Formula & Space group & Functional & Incompressibility [GPa] \\
\hline
Cd$_{5}$S$_{2}$Se$_{2}$Te & C2/m & PET-OMAD-S (machine-learned potential) & 62 \\
VMnLi$_{4}$As$_{3}$O$_{12}$ & P1 & DFT (r2SCAN) & 78 \\
SnAlBa$_{2}$As & P2$_{1}$/m & MACE-MPA-0 (machine-learned potential) & 24 \\
IrKS$_{2}$ & P6$_{3}$/mmc & DFT (r2SCAN) & 77 \\
PbCu2O3 & Cmmm & DFT (PBEsol) & 107 \\
PbTeWO$_{6}$ & P3 & DFT (PBEsol) & 53 \\
LiSrAs & P6$_{3}$/mmc & DFT (PBEsol) & 43 \\
MoV$_{2}$Ti & Fm$\bar{3}$m & DFT (r2SCAN) & 186 \\
Ge3SeTe2 & I4/mmm & SevenNet-0 (machine-learned potential) & 56 \\
AlCo$_{2}$Nb & P4/mmm & DFT (PBEsol) & 211 \\
C$_{4}$H$_{14}$F$_{2}$CoN$_{2}$O$_{6}$ & P2$_{1}$/c & DFT (PBEsol) & 24 \\
Hf$_{4}$Si$_{2}$CO & P$\bar{3}$m1 & DFT (r2SCAN) & 172 \\